- Pt (Fm3̄m, #225), S bound to a monovacancy, equilibrated vacancies, P_S₂ = 1 bar, provided no compound phase forms: r2SCAN+rVV10 on rescaled r2SCAN geometries (remark: not checked against measurements; run without spin, though r2SCAN would give the crystal moments) log10 of the solubility in S atoms per host atom (100 °C) -9.7, log10 of the solubility in S atoms per host atom (400 °C) -7.1, log10 of the solubility in S atoms per host atom (800 °C) -5.8
- WC (P6̄m2, #187), S in an interstitial position (Sᵢ), S kicks out one C and occupies its site, S₂ partial pressure of 1 bar, neglecting compound formation: DFT (r2SCAN) (remark: not checked against measurements) log10 of the solubility in S atoms per host atom (100 °C) -77.7, log10 of the solubility in S atoms per host atom (400 °C) -45.2, log10 of the solubility in S atoms per host atom (800 °C) -30.1
- IrSi (Pnma, #62), S in an interstitial position (Sᵢ), at 1 bar S₂, assuming no compound formation: DFT (r2SCAN) (remark: not checked against measurements) log10 of the solubility in S atoms per host atom (100 °C) -36.9, log10 of the solubility in S atoms per host atom (400 °C) -23.0, log10 of the solubility in S atoms per host atom (800 °C) -16.5
- VSi₂ (P6₂22, #180), S in an interstitial position (Sᵢ), at 1 bar S₂, assuming no compound formation: RPBE on rescaled r2SCAN geometries (remark: not checked against measurements) log10 of the solubility in S atoms per host atom (100 °C) -71.3, log10 of the solubility in S atoms per host atom (400 °C) -42.0, log10 of the solubility in S atoms per host atom (800 °C) -28.3
- Ti₂N (P4₂/mnm, #136), S in an interstitial position (Sᵢ), S kicks out one N and occupies its site, S₂ partial pressure of 1 bar, neglecting compound formation: RPBE on rescaled r2SCAN geometries (remark: not checked against measurements; the lowest interstitial has a host atom off its site, which may take a high barrier to reach; in the undisturbed crystal it would dissolve less, bind to vacancies more strongly and perhaps move faster; beyond the dilute limit, so only a formal value) log10 of the solubility in S atoms per host atom (100 °C) -1.5